First-principles data

formula, case, functional, result
monoclinic (P21/c) ZrO2 with Dy on 6.25% of the cation sites and compensating vacancies on 1.56% of the O sites, "stress-free, one quasi-random Zr30Dy2O63 cell", r²SCAN+rVV10, unit-cell angle β 99.1 °; average volume per cation 35.54 Å3
P21/c monoclinic phase of HfO2 with Y dopants on 6.25% of cation sites and Ta co-dopants on 6.25%, "epitaxial constraint: polar phase (001), biaxial strain -2%, orientation of lowest energy for this phase, 1 SQS, Hf28Y2Ta2O64", r²SCAN+rVV10, unit-cell angle β 98.0 °; average volume per cation 33.45 Å3; mean in-plane stress (tensile positive) -10.0 GPa
"titanium-doped HfO2, monoclinic P21/c polymorph, 6.25% cation-site doping", "epitaxial constraint: polar phase (001), biaxial strain +1%, orientation of lowest energy for this phase, 1 SQS, Hf30Ti2O64", r²SCAN+rVV10, unit-cell angle β 99.1 °; average volume per cation 34.12 Å3; mean in-plane stress (tensile positive) 4.0 GPa
P21/c monoclinic phase of HfO2 with La dopants on 6.25% of cation sites and W co-dopants on 3.12%, "fully relaxed, single Hf29La2WO64 SQS", r²SCAN+rVV10, unit-cell angle β 98.9 °; average volume per cation 34.92 Å3